Simulation summary

A lead dopant on a gallium site (site 1 of 6) in Ga6PAs4Sb [Cm] (1 in 18) was studied in r²SCAN, where its calculated maximum bandgap in the neighbourhood of the Fermi energy equals 0.356 eV and its calculated electronic gap between occupied and empty levels equals 0.000 eV.
Within r²SCAN, the (10-10) surface of NiCuSb2 [P-3m1] (7.0 Å film) is found to have a mean distance to the closest neighbouring atom of 2.503 Å, a slab thickness between the outermost nuclei of 5.646 Å and a shortest interatomic distance of 2.449 Å.
W3Mo3Al2 [R32] was studied in PBEsol, where its D(E) averaged from about 0.2 eV below to about 0.2 eV above EF equals 0.442 states/eV per atom, its arithmetic mean of the Voigt and Reuss shear moduli equals 139.5 GPa, its E_VRH equals 353.7 GPa, its elastic stiffness c11 equals 431.9 GPa, its elastic stiffness c12 equals 155.0 GPa and its elastic stiffness c13 equals 174.8 GPa.
Within PBEsol, a (010) slab of Mn3ReO6 [P21/c] (10.5 Å film) (remark: not the ground state; doubtful: the cell isn't fully relaxed) is found to have a work function Φ of 4.84 eV.
Within r²SCAN, a (010) slab of NbW2Mo (about 9 Å thick (on the ordered crystal's own axes)) is found to have a D(E) averaged from about 0.2 eV below to about 0.2 eV above EF of 0.653 states/eV per atom.
Within PBEsol, Hf2MoO6 [C2/m] is found to have a ΔEf of -2.99 eV per atom.
Within PBEsol, a (11-20) slab of YAgAl [P-6m2] (6.9 Å film) (remark: doubtful: the cells may differ in a second way, such as a distortion that only some of them made, so their differences needn't come from the stated change) is found to have a work function Φ of 3.88 eV.
A gold dopant on a nickel site (4-fold site) in NiTeO2 [P1] (1 in 8) was studied in PBEsol, where its ⟨dNN⟩ (dopant site, 4-fold coordination) equals 2.698 Å and its lattice volume change on a per-atom basis equals 10.83 %.
A (010) slab of Y3Ru2Ge4 [C2/m] (6.4 Å film) was studied in N12, where its D(E) averaged from about 0.2 eV below to about 0.2 eV above EF equals 0.756 states/eV per atom.
ZrTa2 [Fd-3m] was studied in HSE06, where its D(E) averaged from about 0.4 eV below to about 0.4 eV above EF equals 1.736 states/eV per atom.
Within HSE06, Rb substituting for Sr in Sr2CaO3 [P-3m1] (1 in 8) is found to have a calculated maximum bandgap in the neighbourhood of the Fermi energy of 4.521 eV, a calculated electronic gap between occupied and empty levels of 0.000 eV, a net spin magnetic moment per cell of 1 μ_B and a maximum site-projected spin moment of 0.128 μ_B.
A chlorine dopant on a selenium site (next to 6 Sn) in SrSn2Se3 [P-3m1] (1 in 12) was studied in HSE06, where its calculated electronic gap between occupied and empty levels equals 0.000 eV.